DFT results

crystal; symmetry; case; functional; remark; e²Qq/h of ¹¹⁵In [MHz]; atomic spin population (Voronoi partitioning) [electrons]
cubic diindium trioxide; -; Mg incorporated on the In sublattice, charge 0, spin 1/2, on the In site with 6 O at a mean 2.19 Å, about C2 symmetry, nucleus: In with 6 O at 2.12 to 2.23 Å, 2.23 Å from the atom with the most spin, mean of 2 alike; r2SCAN on HSE06 geometries; a lower, rearranged state exists; 130; -0.004
indium gallium zinc oxide; P2/m; complex formed by a vacant Zn site and a Ga-on-Zn antisite defect, Ga and Zn ordered in rows, charge 0, spin 1/2, about Cs symmetry, nucleus: In with 6 O at 2.13 to 2.24 Å, 2.22 Å from the atom with the most spin, mean of 2 alike; r2SCAN on HSE06 geometries; this charge is never the stable one; 180; -0.006